DFT results

Compound, Space group, Case, Functional, Mean nearest neighbour distances (Lu–O) [Å], Mean nearest neighbour distances (Bi–O) [Å]
Bi0.35Lu0.65VO4, No. 88, random-alloy phase, DFT-r2SCAN, 2.33, 2.43